Computed values

crystal	space group	method	lattice vibrational free energy at 50 K [meV per atom]	lattice vibrational free energy at 100 K [meV per atom]	lattice vibrational free energy at 200 K [meV per atom]	lattice vibrational free energy at 298 K [meV per atom]	lattice vibrational free energy at 600 K [meV per atom]	lattice vibrational free energy at 1000 K [meV per atom]
Hg2Mn3O8	C2/m, monoclinic	r²SCAN+U	68	66	57	41	-45	-214
cubic Pr2O3	-	r2SCAN meta-GGA	51	49	38	17	-84	-276
LaNiSi2	Cmcm, orthorhombic	r2SCAN meta-GGA	39	36	22	-3	-120	-334
YbAl2S4	Cccm, orthorhombic	r2SCAN meta-GGA	46	42	27	3	-112	-322
GaRuF6	R-3, rhombohedral	r2SCAN meta-GGA	57	56	46	28	-66	-246
CdZn4Se5	R3m, rhombohedral	r2SCAN meta-GGA	26	21	-2	-36	-183	-438
Y3BiO7	Cmcm, orthorhombic	r2SCAN meta-GGA	59	57	47	29	-65	-246
SrNiSn3	I4mm	r2SCAN meta-GGA	21	15	-12	-50	-210	-483